Calculated properties

When CoO (Fm-3m) is measured, the Young's modulus is 170 GPa. When CoO (cubic, Fm-3m) is measured, the shear modulus is 70 GPa (polycrystal, 293 K). r2SCAN+U gives zinc-blende cobaltous oxide a rigidity modulus of 37 GPa and a Young's modulus E of 102 GPa.
PET-MAD, by classical dynamics gives TiVSi$_{4}$ (P6$_{4}$22) (temperature: 1600) an average linear CTE (300–1600 K, MD with a universal MLIP) of 13.8 10⁻⁶/K.
r2SCAN predicts that Ba$_{3}$O$_{2}$(O$_{2}$) (C2/m) has a formation energy of -2.5 eV per atom.
r2SCAN predicts that Sr$_{2}$ZnSeO$_{6}$ (I4/m) has a net spin moment of 0.0 μ_B/atom.
r2SCAN predicts that Sm$_{2}$Au$_{9}$Al$_{14}$ (I4/mmm) has a ΔE vs. competing phases of 6 meV per atom.
r2SCAN predicts that Ca2Y3Co5C5 (P42) has a formation energy of -0.2 eV per atom.
r2SCAN gives Au$_{2}$GeMoO$_{6}$ (P$\bar{4}$) a mean atomic volume of 14 Å³ per atom.
r2SCAN predicts that Sr$_{2}$ZnSiS$_{5}$ (Pnma) has a calculated direct band gap of 2.97 eV.
r2SCAN+U predicts that MnThO$_{3}$ (Pnma) has a site magnetic moment (max.) of 4.16 μB, a J$_{s}$ of 0.00 T and a magnetic energy difference ΔE = E$_{other}$ − E$_{FM}$ (lowest-energy other order) of -52 meV per magnetic atom.
r2SCAN predicts that Nb6C (P21/m) has a mean atomic volume of 16 Å³ per atom.
r2SCAN predicts that WNi$_{3}$Cu$_{2}$ (C2/m) has a mean atomic volume of 12 Å³ per atom.
HSE06 gives LiCa$_{4}$B$_{3}$N$_{6}$ (Im$\bar{3}$m) a calculated direct band gap of 4.19 eV.
r2SCAN gives the (110) face of Zn$_{3}$RuO$_{4}$ (I4/mmm) a γ$_{surf}$ of 1.2 J/m2.
r2SCAN gives LaFeC2 (Cc) a degree of spin polarisation of a current flowing in the best direction of 29 %, a maximal altermagnetic spin-splitting energy of 0.77 eV, an avg. altermagnetic splitting ΔE$_{avg}$ of 0.176 eV and an altermagnetic (AM) stabilisation energy ΔE = min(E$_{non}$-AM) − min(E$_{AM}$) of 4.2 meV per magnetic atom.
a learned potential, harmonic, on a structure that the potential relaxed and DFT didn't predicts that SrLa$_{2}$ZnO$_{5}$ (I4/mcm) has a MLIP-predicted lowest ω$_{opt}$(Γ) (< 0 if imaginary) of 44 cm-1, a highest Γ-point phonon frequency without LO-TO splitting (machine-learning potential) of 666 cm-1, a lowest phonon frequency at cell-doubling wavevectors from a machine-learning potential (negative if imaginary) of -97 cm-1, a frequency of the most unstable phonon mode with a machine-learned interatomic potential (negative, or 0 if all modes are stable) of -97 cm-1 and a MLIP maximum phonon frequency of 699 cm-1.
r2SCAN gives K$_{3}$Tc$_{2}$O$_{4}$F$_{3}$ (I4/mmm) a bulk modulus of 97 GPa.
r2SCAN+rVV10 gives Ag$_{2}$ZnIn (Pmmn) a mean atomic volume of 17 Å³ per atom.
r2SCAN+U gives SrGdMnRhO$_{6}$ (Pc) a mean atomic volume of 12 Å³ per atom.
PBEsol+DMFT at 600 K with a fixed double counting gives Nb$_{2}$Mn$_{4}$Si$_{5}$ (Ibam) (double counting: fixed, kelvin: 600) a magnetic-ion character at the poorer band edge in DMFT, set to 0 if gapless or if a wide band determines the gap of 0.00 %.
HSE06 gives La$_{2}$TiVO$_{6}$ (C2/m) a calculated direct band gap of 1.97 eV, a density ρ of 6.41 g/cm3 and a ΔE vs. competing phases of 11 meV per atom.
G0W0 with spin-orbit coupling predicts that hexagonal lithium zinc antimonide has a calculated E$_{gap}$ of 0.9 eV.
r2SCAN predicts that LaMn$_{2}$P$_{4}$ (I4/mmm) has a rigidity modulus of 62 GPa and a Young's modulus E of 156 GPa.
r2SCAN predicts that BeCoS$_{2}$ (R3m) has a net spin moment of 0.0 μ_B/atom.
r2SCAN predicts that CuIn$_{2}$GeO$_{6}$ (Pmmn) has a formation energy of -1.6 eV per atom.
r2SCAN gives NaCaCd2GeBi (P21/m) a density ρ of 6.16 g/cm3, a ΔE vs. competing phases of 28 meV per atom, an atomisation energy per atom of 2.35 eV per atom and a Fermi-level density of states of 0.03 per eV per atom.
r2SCAN+rVV10 predicts that GdBrCl (P6$_{3}$mc) has a site magnetic moment (max.) of 7.30 μB, a J$_{s}$ of 0.00 T and a magnetic energy difference ΔE = E$_{other}$ − E$_{FM}$ (lowest-energy other order) of -1 meV per magnetic atom.
r2SCAN+rVV10 predicts that CrNbRuSe$_{6}$ (C2/m) (remark: the magnetic order is undecided) has a site magnetic moment (max.) of 2.67 μB, a J$_{s}$ of 0.14 T, an absolute spin polarisation at the Fermi level of 37 % and a magnetic energy difference ΔE = E$_{other}$ − E$_{FM}$ (lowest-energy other order) of 0.0 meV per magnetic atom.
G0W0 from r2SCAN (with r2SCAN's spin-orbit coupling added) predicts that PbF$_{2}$ (lead difluoride) (P$\bar{6}$2m) has a calculated spin-orbit-corrected G0W0 minimum direct gap of 5.28 eV and a calculated difference between the direct and fundamental band gaps (G0W0+SOC) of 0.07 eV.
r2SCAN predicts that Mn$_{4}$OsIrPd$_{4}$ (Amm2) has a formation energy of -0.2 eV per atom.
r2SCAN predicts that NiBeSi (P$\bar{6}$2m) has a density ρ of 5.16 g/cm3, an atomisation energy per atom of 4.53 eV per atom and a Fermi-level density of states of 0.163 per eV per atom.
r2SCAN predicts that the (010) face of Rb$_{3}$AsSe$_{4}$ (Pnma) has an IP of 4.1 eV.
r2SCAN+rVV10 predicts that In$_{2}$VTe$_{4}$ (P$\bar{3}$m1) has a mean atomic volume of 33 Å³ per atom.